1. gaseous GeFBr3, name: tribromofluorogermane: ωB97X-D3(BJ) Hirshfeld charge on the Ge atom 0.42 e, Hirshfeld charge on the F atom -0.22 e, Hirshfeld charge on each Br atom -0.07 e